Ca2CuGe2 (C2/m), (20-1) surface, ending in Ca over CaGe by r2SCAN → tensile surface stress averaged over directions 0.8 N/m
CaY2S4 (Pnma), (100) surface, ending in half a plane of S over half a plane of S, Y, Ca, Y, S, S, S, S, Y, Ca, Y and 2 S by r2SCAN → tensile surface stress averaged over directions 0.0 N/m
Ge4TeSe3 (Pmn21), (010) surface, ending in 2 Ge over 2 Se by r2SCAN+rVV10 → tensile surface stress averaged over directions 0.2 N/m
YbRh2 (Fd-3m), (100) surface, ending in half a plane of Rh over Yb by r2SCAN → tensile surface stress averaged over directions 2.0 N/m